Relaxed structures from a DFT study of the reaction O-Ta(NMe2)4* + N2H4 → O-Ta(NMe2)3(NHNH2)* + HNMe2 (co-reactant's ligand exchange; following O-H* + Ta(NMe2)5 → O-Ta(NMe2)4* + HNMe2; the grafted Ta is bonded to one O of the surface) on α-cristobalite SiO2(101) with 4.9 single silanols per nm²

They can include metastable forms, forms that only their symmetry keeps from distorting, and reference structures, such as a clean host or a free molecule. Many lattices were held, and may come from another functional. Learned potentials proposed many of the starting structures, and made any amorphous part.

A slab (8 C, 43 H, 6 N, 64 O, 32 Si and 1 Ta atoms), relaxed in r2SCAN+rVV10 with the first 40 atoms held:
154
Lattice="12.8567 0 0 -2.0524 12.6918 0 0 0 27.5" pbc="T T F"
H 7.08 2.814 6
H 3.353 5.987 6
H -0.375 9.16 6
H 8.755 12.333 6
H 1.73 0.184 6.474
H 10.859 3.357 6.474
H 7.132 6.53 6.474
H 3.405 9.703 6.474
O 5.86 1.102 7.332
O 2.133 4.275 7.332
O 11.262 7.448 7.332
O 7.535 10.621 7.332
Si 6.589 2.542 7.355
Si 2.862 5.715 7.355
Si -0.866 8.888 7.355
Si 8.264 12.061 7.355
Si 2.254 0.294 7.843
O 9.266 0.518 7.774
Si 11.383 3.467 7.843
O 5.539 3.691 7.774
Si 7.656 6.64 7.843
O 1.812 6.864 7.774
Si 3.929 9.813 7.843
O 10.942 10.037 7.774
O 0 2.816 7.898
O 9.129 5.989 7.898
O 5.402 9.162 7.898
O 1.675 12.335 7.898
Si 5.232 0.017 8.345
O 2.383 1.84 8.29
Si 1.505 3.19 8.345
O 11.512 5.013 8.29
Si 10.634 6.363 8.345
O 7.785 8.186 8.29
Si 6.907 9.536 8.345
O 4.058 11.358 8.29
O 7.806 2.577 8.414
O 4.078 5.75 8.414
O 0.351 8.923 8.414
O 9.48 12.096 8.414
Si 9.112 1.723 8.845
O 10.409 2.683 8.866
Si 5.377 4.89 8.853
O 6.679 5.847 8.867
Si 1.651 8.064 8.861
O 2.955 9.019 8.864
Si 10.775 11.237 8.855
O -0.776 12.19 8.867
O 5.201 0.637 9.848
O 1.522 3.873 9.797
O 10.691 7.018 9.814
O 6.923 10.163 9.831
O 5.199 4.287 10.346
O 10.515 10.676 10.346
O 8.964 1.157 10.351
O 1.487 7.473 10.358
O 0.177 2.149 11.237
Si 0.882 3.609 11.242
O 9.169 5.383 11.185
Si 9.99 6.779 11.235
Si 4.585 0.405 11.332
O 5.426 8.573 11.299
Si 6.257 9.963 11.282
O 1.762 11.688 11.372
O 8.979 7.995 11.544
O -0.197 4.766 11.582
O 5.301 11.216 11.608
O 3.597 1.627 11.746
Si 9.466 1.417 11.867
Si 5.677 4.533 11.874
Si 1.926 7.706 11.906
Si 11.076 10.841 11.86
O -0.331 10.175 11.965
O 10.93 0.812 12.158
O 9.571 2.992 12.218
O 7.153 3.93 12.154
O 5.8 6.112 12.18
O 3.398 7.086 12.205
O 2.071 3.717 12.321
Si 8.698 4.342 12.336
O 2.032 9.253 12.293
O -1.649 12.401 12.269
O 5.809 0.47 12.412
Si 12.497 1.123 12.381
O 11.122 6.762 12.392
Si 4.947 7.469 12.389
O 7.433 9.953 12.398
Si 1.158 10.627 12.484
Si -0.406 5.896 12.726
Si 8.757 9.084 12.719
O 8.409 0.673 12.828
Si 3.332 2.825 12.811
O 0.866 6.881 12.828
O 10.023 10.077 12.849
Si 5.107 12.333 12.763
O 4.649 3.779 12.873
O -0.105 1.819 13.838
O 8.946 5.041 13.799
O 5.259 8.036 13.894
O 1.194 11.176 13.951
H 0.834 1.905 14.09
H 9.875 5.034 14.086
O -0.767 5.156 14.142
H 6.209 8.095 14.091
O 8.409 8.287 14.109
H 8.719 7.371 14.16
O 4.987 11.645 14.21
O 2.835 2.326 14.259
H -0.418 4.262 14.254
H 5.061 0.653 14.498
H 7.302 11.164 14.565
H 2.286 11.865 14.564
H 3.208 1.679 14.937
H 8.719 2.6 14.92
H 6.291 2.942 14.939
H 4.723 9.662 15.203
H 2.313 9.856 15.169
N 2.779 12.638 15.201
H 3 8.233 15.426
C 7.7 11.199 15.576
H 8.557 11.889 15.59
H 9.416 1.174 15.701
H 0.886 12.451 15.731
C 8.676 1.963 15.811
H 8.08 10.204 15.844
N 3.669 0.453 15.909
C 6.368 2.508 15.946
C 2.894 9.236 15.854
N 7.335 1.414 15.977
N 4.239 9.817 16.092
Ta 4.817 12.18 16.104
H 5.375 2.185 16.261
N 6.678 11.632 16.521
H 6.689 3.313 16.623
H 8.943 2.593 16.674
H 2.361 9.139 16.802
H 3.882 0.463 16.901
H 4.862 7.934 16.851
C 4.95 9 17.092
H 6.004 9.277 17.115
H 2.5 10.809 17.769
C 7.243 11.705 17.86
N 3.96 12.316 17.937
H 8.037 12.465 17.901
H 4.518 9.173 18.08
H 7.7 10.745 18.141
H 7.142 1.323 18.485
C 2.916 11.488 18.509
H 6.482 11.952 18.599
C 6.352 0.684 18.88
H 2.093 12.104 18.906
H 5.475 1.31 19.106
H 3.291 10.892 19.356
H 6.695 0.258 19.836

A slab (8 C, 43 H, 6 N, 64 O, 32 Si and 1 Ta atoms), relaxed in r2SCAN+rVV10 with the first 40 atoms held:
154
Lattice="12.8567 0 0 -2.0524 12.6918 0 0 0 27.5" pbc="T T F"
H 7.08 2.814 6
H 3.353 5.987 6
H -0.375 9.16 6
H 8.755 12.333 6
H 1.73 0.184 6.474
H 10.859 3.357 6.474
H 7.132 6.53 6.474
H 3.405 9.703 6.474
O 5.86 1.102 7.332
O 2.133 4.275 7.332
O 11.262 7.448 7.332
O 7.535 10.621 7.332
Si 6.589 2.542 7.355
Si 2.862 5.715 7.355
Si -0.866 8.888 7.355
Si 8.264 12.061 7.355
Si 2.254 0.294 7.843
O 9.266 0.518 7.774
Si 11.383 3.467 7.843
O 5.539 3.691 7.774
Si 7.656 6.64 7.843
O 1.812 6.864 7.774
Si 3.929 9.813 7.843
O 10.942 10.037 7.774
O 0 2.816 7.898
O 9.129 5.989 7.898
O 5.402 9.162 7.898
O 1.675 12.335 7.898
Si 5.232 0.017 8.345
O 2.383 1.84 8.29
Si 1.505 3.19 8.345
O 11.512 5.013 8.29
Si 10.634 6.363 8.345
O 7.785 8.186 8.29
Si 6.907 9.536 8.345
O 4.058 11.358 8.29
O 7.806 2.577 8.414
O 4.078 5.75 8.414
O 0.351 8.923 8.414
O 9.48 12.096 8.414
Si 9.112 1.723 8.849
O 10.409 2.683 8.865
Si 5.377 4.889 8.853
O 6.679 5.847 8.867
Si 1.653 8.064 8.859
O 2.953 9.024 8.865
Si 10.773 11.237 8.851
O -0.773 12.185 8.87
O 5.204 0.627 9.849
O 1.525 3.873 9.797
O 10.695 7.018 9.815
O 6.913 10.168 9.83
O 5.194 4.281 10.343
O 10.495 10.674 10.338
O 8.967 1.16 10.356
O 1.498 7.481 10.363
O 0.181 2.151 11.24
Si 0.887 3.611 11.245
O 9.173 5.379 11.183
Si 9.992 6.776 11.235
Si 4.602 0.436 11.34
O 5.415 8.587 11.304
Si 6.251 9.976 11.285
O 1.76 11.719 11.421
O 8.98 7.993 11.538
O -0.192 4.771 11.581
O 5.3 11.229 11.622
O 3.608 1.655 11.721
Si 9.464 1.417 11.877
Si 5.674 4.535 11.869
Si 1.932 7.7 11.912
O -0.358 10.172 11.937
Si 11.042 10.844 11.851
O 7.15 3.931 12.142
O 10.934 0.818 12.163
O 9.57 2.994 12.225
O 5.802 6.117 12.154
O 3.404 7.11 12.234
O 2.072 3.724 12.327
Si 8.694 4.341 12.335
O 2.017 9.262 12.295
O -1.652 12.399 12.261
O 5.815 0.483 12.418
Si 12.5 1.128 12.386
O 11.124 6.763 12.393
Si 4.965 7.476 12.399
O 7.434 9.953 12.393
Si 1.122 10.609 12.424
Si -0.406 5.895 12.729
Si 8.748 9.075 12.718
O 8.411 0.675 12.839
Si 3.336 2.831 12.817
O 0.865 6.889 12.83
O 10.017 10.07 12.849
Si 5.108 12.335 12.796
O 4.645 3.797 12.876
O -0.081 1.813 13.841
O 8.932 5.052 13.794
O 5.305 8.022 13.901
O 1.023 11.124 13.942
H 0.863 1.895 14.084
H 9.852 5.025 14.103
O -0.758 5.158 14.145
H 6.258 8.068 14.089
O 8.401 8.271 14.101
O 2.843 2.281 14.239
H 8.712 7.355 14.151
O 4.956 11.644 14.227
H -0.402 4.268 14.265
H 4.938 0.353 14.398
H 1.813 11.525 14.422
H 2.881 9.643 14.662
H 7.102 10.775 14.721
H 6.532 2.99 14.802
H 3.25 1.646 14.946
H 8.876 2.511 14.95
N 2.78 12.59 15.306
H 4.995 9.659 15.432
H 3.141 8.163 15.6
H 8.464 11.531 15.568
C 3.067 9.255 15.659
C 7.542 10.942 15.703
H 9.452 1.093 15.845
C 6.468 2.571 15.816
C 8.746 1.921 15.867
N 3.726 0.564 15.954
N 7.376 1.439 15.968
H 5.431 2.291 15.999
H 7.843 9.973 16.128
Ta 4.733 12.239 16.123
H 0.909 12.589 16.057
N 4.319 9.837 16.177
H 2.224 9.519 16.3
H 6.738 3.374 16.518
N 6.604 11.628 16.572
H 8.989 2.584 16.713
H 4.016 0.833 16.891
H 4.944 8.037 17.116
C 4.786 9.095 17.358
H 5.717 9.531 17.718
H 2.464 10.878 17.754
H 8.108 12.496 17.774
C 7.215 11.859 17.869
N 3.882 12.42 17.956
H 4.038 9.157 18.15
H 7.546 10.913 18.326
H 7.02 1.45 18.503
C 2.819 11.594 18.494
H 6.52 12.343 18.556
H 1.959 12.206 18.812
C 6.252 0.788 18.903
H 5.36 1.391 19.138
H 3.151 11.038 19.384
H 6.613 0.37 19.856

A slab (8 C, 43 H, 6 N, 64 O, 32 Si and 1 Ta atoms), relaxed in r2SCAN+rVV10 with the first 40 atoms held:
154
Lattice="12.8567 0 0 -2.0524 12.6918 0 0 0 27.5" pbc="T T F"
H 7.08 2.814 6
H 3.353 5.987 6
H -0.375 9.16 6
H 8.755 12.333 6
H 1.73 0.184 6.474
H 10.859 3.357 6.474
H 7.132 6.53 6.474
H 3.405 9.703 6.474
O 5.86 1.102 7.332
O 2.133 4.275 7.332
O 11.262 7.448 7.332
O 7.535 10.621 7.332
Si 6.589 2.542 7.355
Si 2.862 5.715 7.355
Si -0.866 8.888 7.355
Si 8.264 12.061 7.355
Si 2.254 0.294 7.843
O 9.266 0.518 7.774
Si 11.383 3.467 7.843
O 5.539 3.691 7.774
Si 7.656 6.64 7.843
O 1.812 6.864 7.774
Si 3.929 9.813 7.843
O 10.942 10.037 7.774
O 0 2.816 7.898
O 9.129 5.989 7.898
O 5.402 9.162 7.898
O 1.675 12.335 7.898
Si 5.232 0.017 8.345
O 2.383 1.84 8.29
Si 1.505 3.19 8.345
O 11.512 5.013 8.29
Si 10.634 6.363 8.345
O 7.785 8.186 8.29
Si 6.907 9.536 8.345
O 4.058 11.358 8.29
O 7.806 2.577 8.414
O 4.078 5.75 8.414
O 0.351 8.923 8.414
O 9.48 12.096 8.414
Si 9.108 1.722 8.849
O 10.408 2.679 8.863
Si 5.376 4.889 8.856
O 6.678 5.848 8.867
Si 1.644 8.066 8.852
O 2.957 9.011 8.868
Si 10.783 11.24 8.851
O -0.773 12.196 8.865
O 5.267 0.664 9.816
O 1.544 3.852 9.811
O 10.684 7.003 9.821
O 6.874 10.119 9.865
O 8.946 1.146 10.346
O 5.192 4.286 10.346
O 1.37 7.517 10.345
O 10.605 10.67 10.352
O 0.129 2.138 11.197
Si 0.887 3.569 11.248
O 9.195 5.348 11.214
O 1.878 11.603 11.235
Si 4.641 0.369 11.269
Si 10.015 6.744 11.257
O 5.519 8.49 11.443
Si 6.29 9.913 11.364
O 3.551 1.522 11.602
O -0.157 4.747 11.599
O 9.015 7.965 11.591
O 5.299 11.118 11.776
Si 9.442 1.374 11.87
Si 5.675 4.451 11.884
O 3.393 6.972 11.899
Si 1.93 7.643 11.858
Si -1.719 10.874 11.87
O 10.914 0.752 12.114
O 7.165 3.867 12.109
O -0.245 10.259 12.07
O 9.584 2.947 12.232
Si 8.7 4.292 12.347
O 5.772 6.008 12.298
O 2.092 9.186 12.331
O -1.611 12.436 12.267
O 5.805 0.458 12.373
Si 12.462 1.122 12.352
O 2.06 3.59 12.361
O 11.167 6.739 12.393
Si 4.879 7.351 12.409
O 7.518 9.941 12.435
Si 1.303 10.598 12.377
Si 3.341 2.67 12.726
Si 8.85 9.079 12.749
O 8.393 0.632 12.828
O 4.646 3.623 12.828
Si -0.374 5.865 12.751
O 0.908 6.848 12.838
O 10.107 10.088 12.838
Si 5.067 12.319 12.865
O -0.164 1.836 13.805
O 8.906 4.993 13.813
O 1.459 11.34 13.822
O 4.767 7.852 13.929
H 0.754 1.813 14.123
O 2.918 1.965 14.138
H 9.81 4.945 14.158
O -0.728 5.129 14.163
H 8.766 7.369 14.168
O 8.669 8.332 14.192
H 3.245 1.068 14.286
H -0.413 4.223 14.27
H 2.286 11.224 14.316
O 4.793 11.792 14.335
H 5.502 9.657 14.586
H 5.381 7.713 14.688
H 10.151 1.222 14.767
H 6.995 10.15 14.956
H 5.216 0.818 15.087
H 3.453 9.357 15.062
H 8.821 11.605 15.158
H 8.593 1.765 15.416
H 5.83 2.444 15.419
N 6.124 9.83 15.375
C 9.499 1.203 15.65
C 5.493 1.505 15.887
H 7.337 8.311 15.866
H 1.893 9.58 15.87
N 6.354 8.541 15.993
C 2.983 9.554 16.026
C 8.366 11.776 16.15
N 7.133 12.532 16.051
Ta 5.236 11.808 16.341
H 4.598 1.737 16.483
H 10.044 1.728 16.453
N 3.457 10.787 16.621
H 8.205 10.809 16.634
N 6.531 0.913 16.706
H 3.176 8.673 16.667
H 9.122 12.313 16.744
H 6.17 8.645 16.986
H 7.289 2.758 17.396
H 1.563 11.339 17.368
C 2.588 11.155 17.728
C 6.925 1.794 17.785
N 5.864 11.173 18.175
H 2.946 12.059 18.225
H 4.572 9.514 18.342
H 7.72 1.346 18.383
H 6.074 2.01 18.449
H 7.39 12.603 18.446
H 2.516 10.358 18.486
C 5.342 10.034 18.911
C 6.954 11.743 18.952
H 7.753 11.007 19.138
H 6.148 9.32 19.156
H 4.907 10.34 19.875
H 6.588 12.067 19.939

A slab (8 C, 43 H, 6 N, 64 O, 32 Si and 1 Ta atoms), relaxed in r2SCAN+rVV10 with the first 40 atoms held:
154
Lattice="12.8567 0 0 -2.0524 12.6918 0 0 0 27.5" pbc="T T F"
H 7.08 2.814 6
H 3.353 5.987 6
H -0.375 9.16 6
H 8.755 12.333 6
H 1.73 0.184 6.474
H 10.859 3.357 6.474
H 7.132 6.53 6.474
H 3.405 9.703 6.474
O 5.86 1.102 7.332
O 2.133 4.275 7.332
O 11.262 7.448 7.332
O 7.535 10.621 7.332
Si 6.589 2.542 7.355
Si 2.862 5.715 7.355
Si -0.866 8.888 7.355
Si 8.264 12.061 7.355
Si 2.254 0.294 7.843
O 9.266 0.518 7.774
Si 11.383 3.467 7.843
O 5.539 3.691 7.774
Si 7.656 6.64 7.843
O 1.812 6.864 7.774
Si 3.929 9.813 7.843
O 10.942 10.037 7.774
O 0 2.816 7.898
O 9.129 5.989 7.898
O 5.402 9.162 7.898
O 1.675 12.335 7.898
Si 5.232 0.017 8.345
O 2.383 1.84 8.29
Si 1.505 3.19 8.345
O 11.512 5.013 8.29
Si 10.634 6.363 8.345
O 7.785 8.186 8.29
Si 6.907 9.536 8.345
O 4.058 11.358 8.29
O 7.806 2.577 8.414
O 4.078 5.75 8.414
O 0.351 8.923 8.414
O 9.48 12.096 8.414
Si 9.107 1.723 8.841
O 10.406 2.682 8.863
Si 5.376 4.885 8.853
O 6.676 5.847 8.867
Si 1.652 8.072 8.868
O 2.964 9.011 8.86
Si 10.777 11.237 8.851
O -0.779 12.194 8.864
O 5.303 0.671 9.806
O 1.53 3.829 9.828
O 10.645 6.999 9.829
O 6.895 10.152 9.844
O 8.933 1.143 10.335
O 5.188 4.251 10.329
O 10.538 10.656 10.338
O 1.471 7.58 10.402
O 1.764 11.656 11.128
Si 4.571 0.386 11.214
O -0.008 2.225 11.231
O 9.094 5.4 11.236
Si 0.853 3.599 11.269
Si 9.947 6.778 11.258
O 5.438 8.539 11.324
Si 6.225 9.957 11.298
O 3.533 1.607 11.456
O -0.111 4.855 11.599
O 8.962 8.014 11.595
O 5.239 11.181 11.65
Si 9.379 1.409 11.861
Si 5.597 4.461 11.879
Si 11.067 10.893 11.853
Si 1.879 7.843 11.958
O -0.33 10.281 12.049
O 10.833 0.786 12.178
O 9.508 2.985 12.201
O 7.087 3.914 12.199
O 5.663 6.043 12.186
O -1.698 12.47 12.19
O 3.335 7.193 12.26
O 5.715 0.465 12.362
Si 12.392 1.15 12.36
O 1.989 3.526 12.42
Si 8.633 4.329 12.368
O 11.085 6.753 12.408
Si 4.91 7.448 12.406
O 1.993 9.381 12.405
O 7.402 9.977 12.423
Si 1.179 10.817 12.428
Si 3.305 2.609 12.704
Si -0.401 5.957 12.748
Si 8.747 9.139 12.735
O 8.296 0.686 12.807
O 4.557 3.651 12.823
O 10.007 10.138 12.842
Si 4.994 12.337 12.766
O 0.805 7.02 12.867
O 1.312 11.705 13.722
O -0.19 1.784 13.843
O 8.9 4.984 13.847
H 3.167 0.73 13.935
O 5.29 7.965 13.914
O 3.034 1.725 14.038
H 0.733 1.709 14.135
H 9.831 4.981 14.118
H 6.24 7.906 14.096
O -0.737 5.203 14.16
O 8.418 8.405 14.175
O 4.843 11.709 14.235
H -0.336 4.335 14.294
H 8.839 7.546 14.31
H 10.365 0.356 14.625
H 6.91 1.859 14.558
H 7.522 11.483 14.588
H 3.498 9.375 14.732
H 5.296 2.467 14.971
H 6.33 9.957 15.034
H 2.479 11.448 14.979
H 1.793 9.301 15.191
C 7.862 12.275 15.255
C 6.275 2.2 15.377
C 2.793 9.58 15.537
H 9.625 2.077 15.817
H 6.733 3.104 15.804
N 2.827 11.017 15.873
H 8.663 11.883 15.9
N 8.818 0.147 16.037
H 5.285 9.202 16.001
N 5.956 9.967 15.984
Ta 4.906 12.095 16.164
N 6.132 1.173 16.411
H 3.036 8.963 16.407
H 0.794 10.965 16.441
H 7.736 9.187 16.478
C 9.269 1.408 16.613
C 1.749 11.335 16.828
H 1.676 12.416 16.942
N 6.977 9.666 16.959
H 8.463 1.911 17.147
H 4.38 2.036 17.19
H 10.108 1.254 17.307
H 7.34 10.565 17.262
C 5.366 1.691 17.53
H 1.945 10.884 17.803
H 5.877 2.557 17.977
H 3.827 9.684 18.001
N 4.786 11.555 18.1
H 5.232 0.924 18.294
H 7.856 0.626 18.685
C 4.347 10.32 18.715
H 5.202 9.753 19.107
C 5.514 12.345 19.083
H 6.427 11.827 19.416
H 3.662 10.52 19.553
H 4.892 12.517 19.974

A slab (8 C, 43 H, 6 N, 64 O, 32 Si and 1 Ta atoms), relaxed in r2SCAN+rVV10 with the first 40 atoms held:
154
Lattice="12.8567 0 0 -2.0524 12.6918 0 0 0 27.5" pbc="T T F"
H 7.08 2.814 6
H 3.353 5.987 6
H -0.375 9.16 6
H 8.755 12.333 6
H 1.73 0.184 6.474
H 10.859 3.357 6.474
H 7.132 6.53 6.474
H 3.405 9.703 6.474
O 5.86 1.102 7.332
O 2.133 4.275 7.332
O 11.262 7.448 7.332
O 7.535 10.621 7.332
Si 6.589 2.542 7.355
Si 2.862 5.715 7.355
Si -0.866 8.888 7.355
Si 8.264 12.061 7.355
Si 2.254 0.294 7.843
O 9.266 0.518 7.774
Si 11.383 3.467 7.843
O 5.539 3.691 7.774
Si 7.656 6.64 7.843
O 1.812 6.864 7.774
Si 3.929 9.813 7.843
O 10.942 10.037 7.774
O 0 2.816 7.898
O 9.129 5.989 7.898
O 5.402 9.162 7.898
O 1.675 12.335 7.898
Si 5.232 0.017 8.345
O 2.383 1.84 8.29
Si 1.505 3.19 8.345
O 11.512 5.013 8.29
Si 10.634 6.363 8.345
O 7.785 8.186 8.29
Si 6.907 9.536 8.345
O 4.058 11.358 8.29
O 7.806 2.577 8.414
O 4.078 5.75 8.414
O 0.351 8.923 8.414
O 9.48 12.096 8.414
Si 9.108 1.721 8.847
Si 5.377 4.884 8.847
O 10.407 2.68 8.863
O 6.675 5.849 8.867
Si 1.653 8.069 8.861
O 2.958 9.018 8.865
Si 10.78 11.239 8.854
O -0.775 12.194 8.866
O 5.271 0.675 9.809
O 1.529 3.839 9.821
O 10.653 6.999 9.828
O 6.863 10.183 9.833
O 8.94 1.133 10.338
O 5.188 4.224 10.31
O 1.477 7.538 10.383
O 10.578 10.671 10.354
Si 4.59 0.416 11.243
O 0.042 2.195 11.231
O 1.77 11.68 11.194
Si 0.848 3.6 11.258
O 9.129 5.395 11.25
Si 9.965 6.78 11.265
O 5.444 8.561 11.316
Si 6.226 9.986 11.307
O 3.534 1.612 11.531
O -0.149 4.829 11.583
O 8.981 8.017 11.591
O 5.227 11.174 11.733
Si 5.645 4.464 11.842
Si 9.4 1.392 11.868
Si 1.92 7.751 11.931
Si 11.081 10.894 11.88
O 7.119 3.884 12.15
O 5.748 6.05 12.094
O -0.303 10.287 12.101
O 10.859 0.766 12.161
O 9.547 2.971 12.188
O 3.382 7.12 12.213
O -1.668 12.463 12.249
O 5.736 0.488 12.37
Si 12.407 1.147 12.375
O 2.001 3.596 12.394
Si 8.661 4.307 12.365
O 11.117 6.774 12.405
Si 4.955 7.423 12.359
O 2.042 9.305 12.356
O 7.436 10.002 12.385
Si 1.235 10.712 12.391
Si 3.315 2.7 12.709
Si -0.4 5.93 12.745
Si 8.751 9.141 12.733
O 8.321 0.681 12.817
O 4.583 3.71 12.807
Si 5.003 12.353 12.848
O 0.848 6.954 12.855
O 10.037 10.113 12.85
O -0.198 1.833 13.838
O 1.42 11.538 13.765
O 8.884 4.944 13.851
O 5.317 7.889 13.883
H 6.275 7.958 14.045
O 2.981 1.921 14.103
H 3.281 0.998 14.155
H 0.718 1.785 14.152
H 9.798 4.921 14.17
O -0.732 5.178 14.155
O 8.362 8.418 14.153
H -0.386 4.284 14.269
O 4.781 11.835 14.33
H 6.463 1.73 14.433
H 8.847 7.621 14.395
H 2.044 11.295 14.53
H 3.142 9 15.08
H 5.028 9.45 15.052
H 5.159 2.665 15.168
H 9.932 0.313 15.28
H 1.417 9.287 15.277
C 6.09 2.127 15.375
H 8.492 1.315 15.457
H 6.818 2.865 15.746
H 6.401 9.97 15.735
C 2.396 9.411 15.764
N 5.424 9.77 15.935
C 9.187 0.68 16.005
N 2.646 10.818 16.059
H 0.571 11.213 16.163
Ta 4.491 11.886 16.33
N 5.866 1.081 16.363
H 5.31 7.819 16.387
H 9.723 1.307 16.736
H 2.366 8.775 16.665
H 8.135 10.981 16.651
N 6.454 12.274 16.666
C 1.478 11.358 16.767
N 5.413 8.694 16.898
H 1.594 12.428 16.943
H 4.313 2.188 17.261
C 7.41 11.435 17.352
C 5.256 1.694 17.538
H 4.572 8.809 17.451
H 1.301 10.868 17.734
H 6.913 10.629 17.894
H 5.915 2.466 17.963
H 8.005 12.021 18.07
H 5.049 0.953 18.308
H 3.01 9.852 18.323
N 4.313 11.509 18.323
H 7.698 0.365 18.853
C 3.567 10.479 19.017
C 5.074 12.255 19.319
H 4.244 9.837 19.603
H 2.846 10.909 19.73
H 5.766 11.6 19.87
H 6.445 0.006 20.061

A slab (8 C, 43 H, 6 N, 64 O, 32 Si and 1 Ta atoms), relaxed in r2SCAN+rVV10 with the first 40 atoms held:
154
Lattice="12.8567 0 0 -2.0524 12.6918 0 0 0 27.5" pbc="T T F"
H 7.08 2.814 6
H 3.353 5.987 6
H -0.375 9.16 6
H 8.755 12.333 6
H 1.73 0.184 6.474
H 10.859 3.357 6.474
H 7.132 6.53 6.474
H 3.405 9.703 6.474
O 5.86 1.102 7.332
O 2.133 4.275 7.332
O 11.262 7.448 7.332
O 7.535 10.621 7.332
Si 6.589 2.542 7.355
Si 2.862 5.715 7.355
Si -0.866 8.888 7.355
Si 8.264 12.061 7.355
Si 2.254 0.294 7.843
O 9.266 0.518 7.774
Si 11.383 3.467 7.843
O 5.539 3.691 7.774
Si 7.656 6.64 7.843
O 1.812 6.864 7.774
Si 3.929 9.813 7.843
O 10.942 10.037 7.774
O 0 2.816 7.898
O 9.129 5.989 7.898
O 5.402 9.162 7.898
O 1.675 12.335 7.898
Si 5.232 0.017 8.345
O 2.383 1.84 8.29
Si 1.505 3.19 8.345
O 11.512 5.013 8.29
Si 10.634 6.363 8.345
O 7.785 8.186 8.29
Si 6.907 9.536 8.345
O 4.058 11.358 8.29
O 7.806 2.577 8.414
O 4.078 5.75 8.414
O 0.351 8.923 8.414
O 9.48 12.096 8.414
Si 9.107 1.723 8.841
O 10.406 2.681 8.863
Si 5.376 4.884 8.852
O 6.676 5.848 8.867
Si 1.653 8.072 8.868
O 2.964 9.011 8.86
Si 10.778 11.237 8.851
O -0.779 12.194 8.864
O 5.303 0.671 9.806
O 1.529 3.83 9.828
O 10.646 6.999 9.829
O 6.894 10.151 9.846
O 8.932 1.142 10.335
O 5.186 4.246 10.327
O 10.539 10.653 10.337
O 1.471 7.58 10.401
O 1.76 11.661 11.131
Si 4.568 0.39 11.213
O -0.014 2.231 11.234
O 9.09 5.404 11.235
Si 0.851 3.603 11.27
Si 9.945 6.781 11.257
O 5.43 8.545 11.328
Si 6.222 9.96 11.299
O 3.531 1.612 11.452
O -0.11 4.861 11.598
O 8.962 8.019 11.592
O 5.241 11.189 11.649
Si 9.379 1.412 11.861
Si 5.595 4.46 11.876
Si 11.066 10.895 11.852
Si 1.878 7.845 11.957
O -0.331 10.282 12.053
O 10.831 0.788 12.18
O 9.51 2.989 12.195
O 7.086 3.915 12.197
O 5.661 6.043 12.174
O -1.699 12.473 12.183
O 3.331 7.191 12.261
O 5.712 0.47 12.361
Si 12.391 1.152 12.359
O 1.987 3.528 12.42
Si 8.631 4.331 12.366
O 11.08 6.755 12.409
Si 4.907 7.447 12.404
O 1.994 9.384 12.401
O 7.397 9.976 12.429
Si 1.178 10.819 12.432
Si 3.304 2.611 12.703
Si -0.403 5.962 12.747
Si 8.746 9.142 12.734
O 8.293 0.695 12.808
O 4.556 3.653 12.823
O 10.003 10.145 12.84
Si 4.992 12.345 12.765
O 0.802 7.026 12.867
O 1.314 11.702 13.728
O -0.191 1.779 13.845
O 8.898 4.984 13.845
H 3.167 0.728 13.933
O 5.291 7.953 13.914
O 3.032 1.723 14.034
H 0.734 1.706 14.135
H 9.828 4.977 14.119
H 6.242 7.895 14.091
O -0.738 5.208 14.161
O 8.425 8.405 14.175
O 4.842 11.715 14.233
H -0.321 4.35 14.303
H 8.847 7.545 14.304
H 7.527 11.531 14.54
H 6.924 1.866 14.598
H 10.406 0.38 14.66
H 3.492 9.377 14.71
H 5.287 2.428 14.988
H 6.375 9.987 14.999
H 2.479 11.443 14.994
H 1.796 9.29 15.2
C 7.875 12.284 15.248
C 6.267 2.187 15.408
C 2.802 9.57 15.53
H 9.628 2.084 15.843
H 6.694 3.102 15.844
H 5.313 9.2 15.919
N 5.982 9.966 15.942
N 2.837 11.005 15.88
H 8.656 11.843 15.886
N 8.83 0.147 16.037
Ta 4.924 12.081 16.164
N 6.14 1.151 16.436
H 3.065 8.945 16.388
H 7.749 9.161 16.439
H 0.811 10.941 16.474
C 9.275 1.401 16.63
N 6.987 9.633 16.923
C 1.771 11.309 16.853
H 1.696 12.388 16.981
H 8.467 1.892 17.172
H 4.388 1.993 17.24
H 10.116 1.242 17.321
H 7.352 10.52 17.256
C 5.381 1.653 17.566
H 1.981 10.846 17.819
H 5.888 2.52 18.016
H 3.903 9.626 17.97
N 4.82 11.517 18.093
H 5.261 0.879 18.324
H 7.868 0.594 18.698
C 4.387 10.275 18.697
H 5.242 9.726 19.115
C 5.541 12.304 19.084
H 6.461 11.794 19.408
H 3.675 10.462 19.516
H 4.919 12.456 19.979
